{"compound": "amorphous In-Zn oxide (In:Zn = 5:1)", "system": "O atom (neighbours In at 2.15 Å (which has 5 O), In at 2.19 Å (5 O), In at 2.23 Å (5 O), In at 2.62 Å (5 O); 1.94 Å from the defect) at an O vacancy (charge 0; the missing O was bonded to 4 In; nearest metals In at 2.0 Å, In at 2.1 Å, In at 2.3 Å, In at 2.4 Å and In at 3.5 Å), 1 eV broadening, energy scale calibrated to ZnO's measured peak", "method": "r²SCAN with half a core hole", "remark": "not checked against measurements; a learned potential made the glass; it may ionize in a larger cell", "peak absorption cross section at the oxygen K edge (1st peak out of 2) [Mb]": 1.45, "peak absorption cross section at the oxygen K edge (2nd peak out of 2) [Mb]": 0.72}
{"compound": "CH3C(CH3)NCCH3 adsorbed on Al/Cu-terminated θ-CuAl2(101)", "method": "rev-vdW-DF2", "remark": "this method missed its lab check", "ΔE_f (vs. CH4(g), NH3(g), H2(g)) [eV]": 4.56}
{"compound": "hydroxylated α-quartz SiO2(10-10) with 7.6 vicinal Si–OH per nm²", "system": "band of the bend of OH bonded to Hf and Si (the lower in wavenumber of 2 such; one mode per cell) at the reacting site after the step O-H* + HfCl4 → O-HfCl3* + HCl, in-plane cell area of 1.3 nm²", "method": "DFT (PBEsol)", "remark": "not checked against measurements; the product may have lower forms", "infrared intensity I_⊥ (per cell, field perpendicular to the surface plane) [km/mol]": 18}
{"compound": "R3m InGaZnO4 with 11.1% of the Zn atoms replaced by Ge (1.4×10²¹ cm⁻³)", "system": "crystal with separate Ga and Zn layers, neutral dopants in a periodic supercell, undoped r2SCAN lattice parameters, C_s site symmetry, without SOC", "method": "DFT (r2SCAN)", "remark": "not checked against measurements", "rms electron–impurity matrix element times supercell volume at momentum transfer 0.73 Å⁻¹, 1.51 eV from the band edge [eV Å³]": 62}
{"compound": "wurtzite gallium(III) nitride", "system": "pair made of the N self-interstitial and Si substituting for Ga, charge +1, spin 1/2, about Cs symmetry, nucleus: Ga with 4 N at 1.96 Å, 2.9 Å from the atom with the most spin", "method": "PBEsol on HSE06 geometries", "site spin magnetisation (Voronoi-cell integration) [electrons]": 0.003}
{"compound": "pristine W(110)", "system": "F atom (in CF; bonded to C) of reacted CF3 (split into CF (on W) and 2 × F (on W)), surface coverage 0.88 nm⁻²", "method": "PBEsol ΔSCF on r²SCAN+rVV10 geometries", "remark": "not checked against measurements; other products may be lower", "ΔBE(F 1s) vs. F bonded to H in HF(g) (adsorbate-free surface work function Φ added) [eV]": -4.21}
{"compound": "near-interface Ga dangling bond with three N back-bonds at SiO2 on both polar faces of GaN", "system": "0.7 Å into the GaN from interface 1, the Ga face, (0001), of GaN against SiO2, total charge 0, reaction: among the atoms of Ga-H + HCl, a step that breaks Ga-H and O-H and forms Ga-Cl and H-H", "method": "RPBE + transition-state theory with a kT/h prefactor", "remark": "one path at one site in one model; a more direct path may be much lower; not checked against measurements", "log10 of the ZPE-corrected forward rate constant in s⁻¹ at 125 °C": 8.8, "log10 of the ZPE-corrected forward rate constant in s⁻¹ at 400 °C": 10.7, "log10 k_r (s⁻¹, ZPE-corrected, T = 125 °C)": 7.1, "log10 k_r (s⁻¹, ZPE-corrected, T = 400 °C)": 9.7}
{"compound": "orthorhombic HfO2 (hafnia)", "space_group": "Pca2_1, no. 29", "system": "pair made of an O-site vacancy and La substituting for Hf, charge 0, spin 1/2, on the O site with 3 Hf at a mean 2.10 Å, about C1 symmetry, nucleus: O with 3 Hf at 2.03 to 2.24 Å, 4.01 Å from the atom with the most spin", "method": "hybrid DFT (HSE06)", "remark": "the electron may be partly the host's own", "p contribution to the site's PAW-sphere spin magnetisation [electrons]": 0.007}